DFT results

ZnNdAsO in P6$_{3}$mc by the study of doping limits (r2SCAN, against HSE06's band edges) → E$_{C}$ − E$_{F}$ at the n-type doping limit 0.25 eV, E$_{pin}$(p-type) − E$_{VBM}$ -0.57 eV
ZnHg$_{2}$Te$_{3}$ in Cc by the study of doping limits (r2SCAN+rVV10, against HSE06's band edges) → E$_{C}$ − E$_{F}$ at the n-type doping limit -0.21 eV, E$_{pin}$(p-type) − E$_{VBM}$ -0.48 eV
GeSi$_{4}$H$_{2}$Cl in C2/m by the study of doping limits (r2SCAN+rVV10, against HSE06's band edges) → E$_{C}$ − E$_{F}$ at the n-type doping limit -0.18 eV, larger of the doping-limit offsets E$_{C}$ − E$_{lim}$(n) and E$_{lim}$(p) − E$_{V}$ -0.18 eV
SnZnLi$_{2}$Se$_{2}$S$_{2}$ in P2$_{1}$ by the study of doping limits (r2SCAN, against HSE06's band edges) → E$_{C}$ − E$_{F}$ at the n-type doping limit 1.07 eV
CdRb$_{2}$O$_{2}$ in I4/mmm by the study of doping limits (r2SCAN, against HSE06's band edges) → E$_{C}$ − E$_{F}$ at the n-type doping limit -0.29 eV
Ga2ZrSe4 in R3m by the study of doping limits (r2SCAN+rVV10, against HSE06's band edges) → E$_{C}$ − E$_{F}$ at the n-type doping limit -2.04 eV
alpha-strontium monohydrogen phosphate by the study of doping limits (r2SCAN, against HSE06's band edges) → E$_{C}$ − E$_{F}$ at the n-type doping limit 3.75 eV
TiNa$_{4}$TeSe$_{3}$ in P2$_{1}$ by the study of doping limits (r2SCAN+rVV10, against HSE06's band edges) → E$_{C}$ − E$_{F}$ at the n-type doping limit 0.71 eV